First-principles data

Q: What does SevenNet-0 (machine-learned potential) give for tetragonal La₄GeTeSe₂ in #139 (remark: without LO-TO splitting)?
A: The top zone-centre optical mode is 185 1/cm.